Computed values

- Al5PSb4 [No. 82]: LDA computed widest gap near the Fermi level 1.159 eV, computed gap between filled and empty levels 1.159 eV